With LAK ΔSCF on r2SCAN geometries, we obtain for a Zn atom (neighbours O at 1.93, 2.03 and 2.05 Å; H at 1.69 Å; nearest metal Zn at 3.06 Å; 1.69 Å from the defect) at interstitial H (charge -1; as H on metal; nearest metals Zn at 1.7 Å, Zn at 1.8 Å, In at 3.1 Å, In at 3.4 Å and Zn at 3.7 Å) in low-density amorphous structure of InGaZnO4 at 5.24 grams per cubic centimetre (remark: not checked against measurements; a learned potential made the glass; the structure isn't a minimum in HSE06; usually not the lowest form at this charge; includes a lasting rearrangement of the glass; without the cell's charged background, about 0.2 eV higher per unit of positive charge) a XPS chemical shift ΔE_b of the Zn 2p level relative to its mean in the defect-free film of 0.40 eV.